Computed values

compound	case	theory	remark	D (mid-film) [μC cm⁻²]
tetragonal P4mm KNbO3(001) slab between two VN(001) contacts held at the same potential	17 cation planes thick, ending in NbO2, rock-salt VN strained to fit the film, abrupt single-domain model	r2SCAN+rVV10	not checked against measurements; sensitive to the k-mesh; carriers spilled into the film in r2SCAN+rVV10, so barriers and fields reflect a pinned band edge, not the interface	35.3
capacitor at V = 0 (film: wurtzite ZnO (0001), both electrodes: NbN (111) with N termination)	single-domain slab with 8 cation planes, NbN in the NaCl structure strained to fit it, atomically abrupt interfaces	r2SCAN+rVV10	not checked against measurements; an electrode reconstructed; sensitive to the k-mesh; carriers spilled into the film in r2SCAN+rVV10, so barriers and fields reflect a pinned band edge, not the interface	87.7
short-circuited SrMoO3/PbZr0.5Ti0.5O3/SrMoO3 (001) capacitor with a tetragonal P4mm film and MoO2-terminated electrodes	17 cation planes thick, ending in PbO, ordered alloy, cubic perovskite SrMoO3 strained to fit the film, abrupt single-domain model	r2SCAN+rVV10	not checked against measurements; sensitive to spin; carriers spilled into the film in r2SCAN+rVV10, so barriers and fields reflect a pinned band edge, not the interface	74.5
capacitor at V = 0 (film: wurtzite Al0.67Sc0.33N (0001), both electrodes: CoAl (001) with Al termination)	monodomain layer 8 cation planes thick, lower-fraction cation ordered into zigzag chains, abrupt junctions, CoAl (CsCl prototype) strained to be commensurate with the layer	r2SCAN+rVV10	not checked against measurements; sensitive to spin	113.6
a shorted capacitor of tetragonal (P4mm) BaTiO3 (001) between NiO2-ended LaNiO3(001) electrodes	17 cation planes thick, ending in BaO, cubic perovskite LaNiO3 strained to fit the film, abrupt single-domain model	r2SCAN+rVV10	not checked against measurements; sensitive to spin; a band edge is near the Fermi level in r2SCAN+rVV10, so carriers may spill into the film	21.9
SrVO3(001)/wz-AlN(0001)/SrVO3(001) heterostructure in short circuit with SrO electrode termination at both interfaces	8 cation planes thick, cubic perovskite SrVO3 strained to fit the film, single domain	r2SCAN+rVV10	not checked against measurements; an electrode reconstructed; an interface reacted; sensitive to spin; a band edge is near the Fermi level in r2SCAN+rVV10, so carriers may spill into the film	108.6
short-circuited SrNbO3/PbTiO3/SrNbO3 (001) capacitor with a tetragonal P4mm film and SrO-terminated electrodes	ferroelectric thickness 17 cation layers, TiO2 terminal planes, cubic perovskite SrNbO3 contacts strained to match the film, ideally abrupt interfaces, one domain	r2SCAN+rVV10	not checked against measurements; sensitive to the k-mesh; carriers spilled into the film in r2SCAN+rVV10, so barriers and fields reflect a pinned band edge, not the interface	74.7
short-circuited SrRuO3/PbTiO3/SrRuO3 (001) capacitor with a tetragonal P4mm film and SrO-terminated electrodes	17 cation planes with TiO2 outermost, ε_biaxial = -1%, SrRuO3 (Pm-3m perovskite) strained to the film's in-plane cell, sharp-interface monodomain model	r2SCAN+rVV10	not checked against measurements; sensitive to spin; carriers spilled into the film in r2SCAN+rVV10, so barriers and fields reflect a pinned band edge, not the interface	52.7
a shorted capacitor of tetragonal (P4mm) BaTiO3 (001) between RuO2-ended SrRuO3(001) electrodes	13 cation planes thick, ending in BaO, cubic perovskite SrRuO3 strained to fit the film, abrupt single-domain model	r2SCAN+rVV10	not checked against measurements; sensitive to spin	13.6